When the point defect S(Si) in zincblende SiGe in F-43m (an ordered alloy, in its lowest form at each charge) is calculated with HSE (remark: not checked against measurements), the principal value of the isotropic elastic dipole tensor, P, for q = 0 (positive = expansive) is 2.2 eV.